Calculated properties

| formula | case | functional | remark | result |
|---|---|---|---|---|
| α-cristobalite SiO<sub>2</sub>(101) surface with 4.9 single silanol groups per nm² | band of the N-N stretch of NH2 bonded to N and Ru (mixed with the wag of NH2 bonded to N and Ru; one mode per cell) at the reacting site after the step O-Ru(EtCp)* + N2H4 → O-Ru(NHNH2)* + EtCpH (earlier: Ru(EtCp)(dmpd) binds at O-H and loses dmpd as Hdmpd; dmpd = 2,4-dimethylpentadienyl), 1.6 nm² cell | DFT (PBEsol) | such values missed their lab check in r2SCAN+rVV10; the product may have lower forms | harmonic normal-mode frequency 942 1/cm |
| hydroxyl-terminated α-Al<sub>2</sub>O<sub>3</sub>(0001) (15.3 μ-OH/nm²) | band of the O-H stretch of OH bonded to two Al (one mode per cell) at the reacting site after the step O-SiMe3* + AlMe3 → O-AlMe2* + SiMe4 (earlier: SiMe3(NMe2) binds at O-H and loses NMe2 as HNMe2), 1.4 nm² cell | DFT (PBEsol) | such values missed their lab check in r2SCAN+rVV10; the product may have lower forms | harmonic normal-mode frequency 3755 1/cm |
| clean (0001) surface of ruthenium | band of the C-O stretch of O bonded to C and Ru (the higher in wavenumber of 2 such; one mode per cell) at the reacting site after the step W(CO)6 → W(CO)5* + CO*, 1.0 nm² cell | r²SCAN+rVV10 | such values missed their lab check in r2SCAN+rVV10; the product may have lower forms | harmonic normal-mode frequency 1564 1/cm |
| amorphous InGaZnO4 with 6.9 OH per nm² | band of the O-H stretch of OH bonded to Ga and In (one mode per cell) at the reacting site after the step O-H* + O-SiH2(NHtBu)* → (O)2SiH2* + tBuNH2 (earlier: SiH2(NHtBu)2 binds at O-H and loses NHtBu as tBuNH2), 1.2 nm² cell | DFT (PBEsol) | such values missed their lab check in r2SCAN+rVV10; one small patch, and a learned potential made the glass; the product may have lower forms | harmonic normal-mode frequency 3666 1/cm |
| clean (111) surface of iridium | band of the twist of CH2 bonded to C and Ir (mixed with the bend of CH bonded to two C, Ir and Pt; one mode per cell) at the reacting site after the step Pt(MeCp)Me3 → C9H15Pt* + H* (Pt(MeCp)Me3 dissociates at a C-H bond of the ring's methyl), 1.0 nm² cell | rev-vdW-DF2 | such values missed their lab check in r2SCAN+rVV10; the product may have lower forms | harmonic normal-mode frequency 992 1/cm |
| hydroxylated monoclinic HfO<sub>2</sub>(-111) slab carrying 2.3 bridging and 2.3 terminal OH groups per square nanometer | band of the bend of CH bonded to two C and Hf (mixed with the bend of OH bonded to two Hf; the 6th highest in wavenumber of 6 such; 7 modes per cell) at the reacting site after the step O-H* + HfCp2Cl2 → O-Hf(C5H5)2Cl* + HCl, 1.3 nm² cell | DFT (PBEsol) | such values missed their lab check in r2SCAN+rVV10; the product may have lower forms | harmonic freq. (intensity-weighted avg.) 798 1/cm |
| Si(100)-(2×1), with one H on each dimer atom | band of the C-C stretch of CH bonded to two C (mixed with the bend of CH bonded to two C; the 3rd highest in wavenumber of 3 such; one mode per cell) at the reacting site after the step Si-H* + CoCp2 → Si-C5H5* + CoH(C5H5), 1.2 nm² cell | DFT (PBEsol) | the product may have lower forms | harmonic normal-mode frequency 1027 1/cm |
| pristine hexagonal La<sub>2</sub>O<sub>3</sub>(0001) | band of the C-H stretch of CH3 bonded to N (the 2nd highest in wavenumber of 3 such; one mode per cell) at the reacting site after the step SiMe3(NMe2) → SiMe3* + NMe2*, 1.2 nm² cell | r²SCAN+rVV10 | such values missed their lab check in r2SCAN+rVV10; the product may have lower forms | harmonic normal-mode frequency 2855 1/cm; Morse-corrected vibrational frequency 2708 1/cm; harmonic vibrational frequency upon H-to-D isotopic substitution 2086 1/cm |
| 2H-tungsten(IV) sulfide | complex of N on the S site and N on the S site, 2H polytype, at the measured lattice, charge 0, Cs symmetry, local vibrational mode: the 6th highest of 8, shared by the defect's N and N | r2SCAN meta-GGA | - | mode frequency (harmonic) 568 1/cm; harmonic frequency with ¹⁵N substituted for ¹⁴N at both N atoms of the defect 550 1/cm |
| β-Si3N4(0001) with 6.0 NH2 and 6.0 NH per nm² | band of the antisymmetric C-H stretch of CH2 bonded to two C (one mode per cell) at the reacting site after the step N-H* + Ru(EtCp)(dmpd) → N-Ru(EtCp)* + Hdmpd (dmpd = 2,4-dimethylpentadienyl), 1.5 nm² cell | DFT (PBEsol) | such values missed their lab check in r2SCAN+rVV10; the product may have lower forms | harmonic normal-mode frequency 2960 1/cm |
| AlN(10-10) passivated with one NH<sub>2</sub> group on every outermost Al and one H atom on every outermost N | band of the Hf-N stretch of NH bonded to Al and Hf (mixed with the Hf-N stretch of NH2 bonded to Hf; one mode per cell) at the reacting site before the step N-H* + N-Hf(NH2)3* → (N)2Hf(NH2)2* + NH3 (earlier: HfCl4 binds at N-H and loses Cl as HCl, then NH3 replaces the grafted group's Cl with NH2, releasing HCl (three times)), 0.9 nm² cell | r²SCAN+rVV10 | less sure, as it couples to atoms that were held | harmonic normal-mode frequency 560 1/cm |
| clean GaN(10-10) | band of the skeletal bend at N bonded to two C and Ga (mixed with the Ga-N stretch of N bonded to two C and Ga; skeletal bend at Ga bonded to four N; one mode per cell) at the reacting site after the step SiMe3(NMe2) → SiMe3* + NMe2*, 1.0 nm² cell | r²SCAN+rVV10 | the product may have lower forms | harmonic normal-mode frequency 360 1/cm; harmonic vibrational frequency upon H-to-D isotopic substitution 314 1/cm |